Simulation summary

PBEsol ΔSCF on r²SCAN geometries gives a missing O atom (v_O) in monoclinic ZrO2 [P21/c, #14] (charge 0, on the O site with 4 Zr at 2.15 to 2.27 Å, atom: Zr with 6 O at 2.05 to 2.26 Å, 2.2 Å from the defect) (remark: such values missed their lab check, which had only other elements) a core-level Zr 3d binding-energy shift (relative to the perfect crystal) of -0.85 eV.